formula	case	functional	remark	mean magnitude of the ¹⁷O quadrupolar coupling constant C_Q over the 4 sites coordinated by 1 In and 2 Ga [MHz]	¹⁷O NQCC magnitude abs(C_Q), averaged over the 6 sites where it is bonded to 1 In, 1 Ga and 1 Zn [MHz]
a-InGaZnO4 obtained at a quenching rate of 3 K ps⁻¹	O atom (of those within 4 Å) whose 1s level changes most at an O vacancy holding one H (charge -1; with two electrons trapped on metals)	HSE06 on r2SCAN geometries	such values missed their lab check; a learned potential made the glass; some sites may ionize in a larger cell; some sites include a lasting rearrangement of the glass; most sites are probably less stable than at charge +1	4.05	4.71